optB88-vdW run on KCaBi (P4/nmm) finished: volume = 41 Å³/atom
GLLB-SC run on SrTe3 (P-42_1m, No. 113), at 2 GPa finished: calculated Eg^dir = 1.473 eV
BEEF-vdW run on Al6Co5Ir (Cmmm, No. 65) finished: electronic density of states near the Fermi level (within about 0.4 eV) = 0.476 states/eV per atom
PBEsol run on Fe4La2AsPN2 (Amm2, No. 38), no spin finished: calculated VBM–CBM gap = 0.0 eV
TM run on AlFe2Hf (Fm-3m, No. 225) finished: electronic density of states near the Fermi level (within about 0.4 eV) = 0.991 states/eV per atom, spin polarisation in the vicinity of the Fermi level = -56.72 %, maximum local spin moment = 0.497 μB
GAM run on LaOH (R-3m, No. 166) finished: E_f = -1.9 eV/atom
r2SCAN+D3(BJ) run on C6H3Cl3 (C2/c, No. 15), -1.6% biaxial strain in the (001) plane finished: electron effective mass m* = 3.57 mₑ
MACE-MPA-0 (machine-learned potential) run on ordered MnS0.5Te0.5 (I-42d, No. 122) (remark: not the ground state; without LO-TO splitting) finished: maximum zone-center phonon frequency (no LO-TO splitting) = 256 1/cm